| Crystal | System | Functional | Remark | Ea for desorption of the gaseous product (Arrhenius, 250 °C) [eV] | log10 of the rate coefficient for desorption of the gaseous product in s⁻¹ at 250 °C |
|---|---|---|---|---|---|
| amorphous HfO2 with 6.7 OH/nm² | reaction O-H* + HfCp(OMe)3 → O-Hf(C5H5)(OMe)2* + MeOH (HfCp(OMe)3 = (cyclopentadienyl)trimethoxohafnium) at a full inhibitor layer of aniline (bound by aniline + OH* → C6H6N* + H2O; 4.2 per nm²), less one molecule per cell,, 1.19 nm² cell, gas at 10 Pa | transition-state theory on ωB97M-V//r2SCAN+rVV10 | not checked against measurements; one patch of a glass that a learned potential made; with estimated vibrations | 0.67 | 10.5 |